First-principles data

## amorphous indium gallium zinc oxide with an atomic ratio of In:Ga:Zn = 1:2:1, O atom (bonded to 2 In, 1 Ga and 1 Zn; 3.61 Å from the defect) at interstitial H (charge -1; as a hydroxyl; nearest metals Ga at 2.4 Å, In at 2.5 Å, Ga at 2.8 Å, Ga at 2.9 Å and In at 3.0 Å)
HSE06 on r2SCAN geometries results
remark: such values missed their lab check; a learned potential made the glass; it may ionize in a larger cell; metals trap two of the electrons, and in HSE06 such forms are almost never as stable as charge +1; includes a lasting rearrangement of the glass
¹⁷O NMR quadrupolar coupling parameter C_Q: -3.41 MHz

## reaction Mo((CH3)3CN)2(N(CH3)2)2* → Mo((CH3)3CN)(N(CH3)2)2* + (CH3)3CN* on Mo(110) precovered with 24.0 B per nm², slab area 1.75 × 10⁻¹⁴ cm² per cell
RPBE//rev-vdW-DF2 results
remark: the saddle has no imaginary mode on a rigid slab; the surface itself rearranges; the search may have missed a lower arrangement of the layer; DFT didn't follow the whole path
transition-state level on the energy profile, with the gas-phase reactant as zero: 0.31 eV
TS energy shift, covered minus clean surface, gas-referenced: 0.54 eV

## bare C54-TiSi2(001), reaction Hf(NMe2)4 → Hf(NMe2)3* + NMe2* (Hf(NMe2)4 = tetrakis(dimethylamido)hafnium) at a full inhibitor layer of 3-hexyne (bound by hexyne → C6H9* + H*; 2.6 per nm²), 1.57 nm² cell, gas at 10 Pa
transition-state theory on rev-vdW-DF2//r2SCAN+rVV10 results
remark: not checked against measurements; the slab has a lower form; with estimated vibrations
log10 of the first-order rate constant for reaction of the adsorbed species, in s⁻¹, at 250 °C: -16.2

## non-crystalline Si3N4 with 4.3 surface NH2 and 4.3 surface NH per square nanometer, reaction Ru(dmbd)(CO)3 → Ru(dmbd)(CO)2* + CO (Ru(dmbd)(CO)3 = tricarbonyl(2,3-dimethylbutadiene)ruthenium) at a full inhibitor layer of acetylacetone (enol) (bound by Hacac + NH2* → C5H7O2* + NH3; 3.4 per nm²), A = 1.16 nm², P = 10 Pa
transition-state theory on optB88-vdW//r2SCAN+rVV10 results
remark: not checked against measurements; a structure isn't fully relaxed; from a constrained structure, not a true saddle; its edge-sharing tetrahedra may be unusually reactive; one patch of a glass that a learned potential made; the final products' energy is unknown; the slab has a lower form; with estimated vibrations
log10 of the net rate per site in s⁻¹ at 150 °C, ignoring competing reactions: -83.7
log10 of the net rate per site in s⁻¹ at 250 °C, ignoring competing reactions: -67.8
log10 of the net rate per site in s⁻¹ at 350 °C, ignoring competing reactions: -56.9

## slab model of the antipolar orthorhombic Pbca HfO2 (001) surface (free-standing, 6 cation layers), indices defined for lattice constants 10.0, 5.2, 5.0 Å, nothing adsorbed
one-shot HSE06 on r2SCAN+rVV10 orbitals and geometries results
remark: not checked against measurements
E_surf (mean of both faces): 1.75 J/m2
total energy relative to the bulk m-phase (P21/c): 531.5 meV per cation
energy of the parent bulk crystal relative to the bulk monoclinic (P21/c) phase: 56.9 meV per cation

## the reaction CH3C(O)2N* → CH3C(O)N* + O* on Cu(111)
optB88-vdW//rev-vdW-DF2 results
remark: not checked against measurements
ΔEr (each adsorbed species calculated separately): -1.33 eV

## isolated neutral Fe–Sn diatomic system, most stable electronic state found
scalar-relativistic r2SCAN results
HOMO eigenvalue at an interatomic distance of 0.3 Å: -6.47 eV
HOMO eigenvalue at an interatomic distance of 0.35 Å: -1.73 eV
HOMO eigenvalue at an interatomic distance of 0.4 Å: -6.22 eV
HOMO eigenvalue at an interatomic distance of 0.45 Å: -5.74 eV
HOMO eigenvalue at an interatomic distance of 0.5 Å: -4.67 eV
HOMO eigenvalue at an interatomic distance of 0.6 Å: -4.67 eV

## zinc-blende ZnSe (F-43m, No. 216), substitutional magnesium on the zinc site (Mg_Zn)
HSE06 results
only stable charge state q: 0.00 e

## aqueous cleavage of the B-O bond of B(OH)2-OSi(OH)3 (a cluster model of borosilicate glass) by water (helped by F⁻), microsolvated by 3 extra waters, 1 mol/L etchant, associative route
LC-ωPBE-D3(BJ)/SMD//B3LYP-D4 results
remark: this method missed its lab check
Gibbs energy ΔG of the post-reactive complex relative to the reactants at infinite separation (25 °C): 7.9 kJ mol⁻¹

## bare Rh(111), surface Rh atom (bonded to 9 Rh, and to C of the adsorbate; 0.1 Å above the adsorbate-free surface's top heavy atom; one of 2 alike) beside reacted thiophene (rearranged), coverage 1.01 per nm²
r2SCAN ΔSCF on r2SCAN+rVV10 geometries results
remark: its lab check passed, but had no case like this; other products may be lower
Rh 3d5/2 XPS peak position on a Fermi-referenced binding-energy scale calibrated with one measured line: 307.04 eV
Rh 3d5/2 chemical shift referenced to the substrate's own Rh 3d5/2 line: -0.18 eV
Rh 3d5/2 core-level shift excluding final-state screening, relative to the same line of the substrate: -0.40 eV
final-state term of ΔEB(Rh 3d5/2) relative to the substrate peak: 0.22 eV

## rutile TiO2, chromium in an interstitial position (Cr_i)
HSE06 results
remark: a lower state may be missing; this method missed its lab check on levels
zero-phonon line (ZPL) for electron capture at q = +4: 2.18 eV
relaxation energy E_rel (electron capture, initial charge +4): 0.83 eV
average phonon energy for electron capture in charge state +4: 82 meV
lower bound on the electron–phonon coupling strength (Huang–Rhys S) for electron capture at defect charge +4: 10.1
classical barrier for nonradiative electron capture in the +4 charge state: 0.55 eV
PL peak position for radiative electron capture by the +4 charge state: 1.35 eV

## the gas-phase dissociative ionization e⁻ + SiBrI → SiBr + I⁺ + 2 e⁻
B2GP-PLYP-D3(BJ)//ωB97X-D3(BJ) results
remark: not checked against measurements
minimum energy thermochemically required for the reaction at 0 K: 13.16 eV

## TiAlN2 (I41/amd), neutral Ti vacancy, reconstructed, with one Al atom moved from its own site to a site of Ti, removed Ti referred to the pure element
PBEsol on rescaled r2SCAN geometries results
remark: not checked against measurements
defect formation enthalpy ΔHf: 2.95 eV

## non-crystalline Hf2Si2O5N2, reaction Hf-N + H2O → Hf-OH + H-N of one molecule with one Hf-N bond, for a single site chosen for its low-energy transition state, bond length 2.01 Å, the Hf under attack bound to 3 O and 2 N and the departing N to 4 Hf, Hf–N–Hf angles to the bond 96°, 103° and 151°
rev-vdW-DF2 on r2SCAN+rVV10 geometries results
remark: not checked against measurements; a learned potential made the glass; other bonds change too; the search is unsure in glasses with a metal
ΔE(free molecule + empty glass → pre-reaction complex): -0.68 eV

## substitutional Si on the Al site of the Σ9(221)[1-10] symmetric tilt grain boundary in CsCl-type NiAl, segregant areal density 1.35 nm^-2
LAK + Landauer transport results
remark: the same calculation in r2SCAN missed its lab check on pure metals' clean boundaries; a lower structure may exist; may not be converged
ΔγGB (specific resistance change from the clean GB): -0.060 fΩ m²
area-normalized resistance: 1.12 fΩ m²
average reflection probability R: 54.2 %
Landauer G/A: 0.4849 ×10¹⁵ S/m²

## H* on clean Si(100) (asymmetric-dimer p(2×2) phase), adsorbate loading of 0.85 per nm²
r2SCAN+rVV10 results
surface distortion energy: 0.46 eV
adsorbate-slab interaction energy, excluding deformation energies: -3.75 eV
dispersion component of the adsorption energy from the nonlocal correlation functional: -0.01 eV
change in zero-point energy upon adsorption: 0.21 eV
ω_max of the adsorbate (harmonic): 2128 cm^-1

## reaction IrCp(CO)2(g) + 2 H2O(g) → Ir(s) + 3/4 CpH(g) + 3/4 CO2(g) + 5/2 CO(g) + 9/4 H2(g)
RPBE//rev-vdW-DF2 results
remark: this method missed its lab check, putting depositions too far uphill
ΔEel for the reaction: 2.49 eV
Gibbs free energy change at 200 °C for gaseous reactants and products each at 1 bar: -0.07 eV
Gibbs free energy change at 300 °C for gaseous reactants and products each at 1 bar: -0.49 eV
Gibbs free energy change at 400 °C for gaseous reactants and products each at 1 bar: -0.92 eV

## m-ZrO2, substitutional lanthanum on the zirconium site (La_Zr), charge 0, spin 1/2, about C1 symmetry, nucleus: Zr with 7 O at 2.03 to 2.47 Å, 2.05 Å from the atom with the most spin
HSE06 results
remark: a lower, rearranged state exists; the isotropic part lacks core polarization
Zr-91 spin-dipolar hyperfine constant A_dip (A∥ = A_iso + 2A_dip): 0.85 MHz

## splitting of the Si–N linkage of Si(OSiH3)2(NH2)-NHSiH3 (a molecular model of silicon oxynitride) by the OH⁻ anion in aqueous media, microsolvated by 3 extra waters, 1 mol/L etchant, associative route
r2SCAN-D4/SMD//B3LYP-D4 results
remark: this method missed its lab check
Gibbs energy ΔG of the post-reactive complex relative to the reactants at infinite separation (25 °C): -23.9 kJ mol⁻¹

## densified amorphous SiO2, reaction Si-O + H2O → Si-OH + H-O of one molecule with one Si-O bond, at one 1.62 Å bond picked for a low transition state, with the attacked Si bonded to 4 O, and the leaving O to 2 Si at an angle of 138° to the bond
PBE0-D3(BJ) on r2SCAN+rVV10 geometries results
remark: the same calculation in r2SCAN+rVV10 missed its lab check on reaction energies; the glass is a bond-switching model
ΔE_rxn (vs. free molecule + empty glass, negative = favourable): -0.74 eV

## Ti(0001) under 3% of biaxial tension
PBEsol results
E_vac − EF: 4.32 eV

## N occupying the oxygen site in amorphous 2:3:1 In-Ga-Zn oxide, site mean
HSE06 (relaxed in HSE06) results
remark: a learned potential made the glass; not checked against measurements, and a related check on crystals missed
Ec − ε(0/+): 0.92 eV
Ec − ε(−/0): 1.21 eV
ε(−/+) − Ev: 1.64 eV
ε(0/+) − Ev: 1.80 eV
ε(−/0) − Ev: 1.49 eV

## clean W(110), reaction SiH(NMe2)3 → Si(NMe2)3* + H* (SiH(NMe2)3 = tris(dimethylamino)silane) at a full inhibitor layer of butanethiol (bound by BuSH → C4H9* + S* + ½ H2; 2.7 per nm²), A = 1.48 nm², P = 10 Pa
transition-state theory on rev-vdW-DF2//r2SCAN+rVV10 results
remark: not checked against measurements; with estimated vibrations
Arrhenius activation energy at 250 °C, relative to the adsorbed state: 1.69 eV
log10 of the first-order rate constant for reaction of the adsorbed species, in s⁻¹, at 250 °C: -5.9
log10 of the rate constant of the reverse reaction in s⁻¹ at 250 °C: -1.5
log10 of the reactive sticking probability at 250 °C: -17.6

## dissociation step *CHC(C)C → *CHCC + *C on the (10-15) facet of Ru
RPBE//rev-vdW-DF2 results
ETS − EIS, with the adsorbed reactant as initial state: 0.67 eV